First-principles data

We ran rSCAN on cubic PdGa (Pm-3m, cubic) and found that its density of states N(E) averaged over approximately EF ± 0.2 eV is 0.321 states/eV per atom and its average Fermi velocity is 9.261 10⁵ m/s.
We ran r2SCAN on monoclinic La4AgZn2Al (C2, monoclinic) (remark: doubtful: it includes the strain energy of another functional's geometry) and found that its total-energy difference E − E(ordered R-3m) is -1.271 meV/atom.